ordered Ba3In0.5Ga0.5O5 (I-42m), +1.5% biaxial strain in the (001) plane | CHGNet 0.3.0 (machine-learned potential) | lowest Γ-point phonon frequency excluding acoustic modes (imaginary reported as negative): -80.23 1/cm
Mg2HfO4 (Imma) | DFT-PBEsol | lowest Γ-point phonon frequency excluding acoustic modes (imaginary reported as negative): 77.28 1/cm | mean phonon thermal conductivity κ_ph at a temperature of 300 K: 14.47 W/(m K) | mean phonon thermal conductivity κ_ph at room temperature, excluding phonon-isotope scattering: 14.66 W/(m K)
RbAgCaH4 (I4mm), on the lattice of RbKCaH4 | DFT-r2SCAN | lowest Γ-point phonon frequency excluding acoustic modes (imaginary reported as negative): -419.6 1/cm | ⟨ε_∞⟩: 3.664 | isotropically averaged refractive index n(λ → ∞): 1.914 | linear birefringence (e-ray index minus o-ray index): -0.060
ordered In0.5Ga0.5Y2Sb3 (Cm) | DFT-PBEsol | lowest Γ-point phonon frequency excluding acoustic modes (imaginary reported as negative): 17.00 1/cm
ordered GeS1.5Se0.5 (Pm), +2% biaxial strain in the (100) plane | r2SCAN+rVV10 | lowest Γ-point phonon frequency excluding acoustic modes (imaginary reported as negative): 99.10 1/cm
nickel stannate (R-3), -2.25% uniaxial strain along [11-20], other dimensions held | DFT-r2SCAN | lowest Γ-point phonon frequency excluding acoustic modes (imaginary reported as negative): 150.5 1/cm
Zr2MoCu (Fm-3m) | PET-OMAD-S (machine-learned potential) | lowest Γ-point phonon frequency excluding acoustic modes (imaginary reported as negative): 148.6 1/cm
Sr2CuZnO4 (P4/mmm) | DFT-PBEsol | lowest Γ-point phonon frequency excluding acoustic modes (imaginary reported as negative): 59.15 1/cm